Computed values

Task: estimate the GGA-PBEsol result for Y3PdAg2 intermetallic (P4/mmm) (at 0.5 GPa).
Answer: atomic volume 22.1 A^3/atom

Task: estimate the GGA-PBEsol result for Ga7P2N2Sb3 (R3m).
Answer: heat of formation 0.02 eV/atom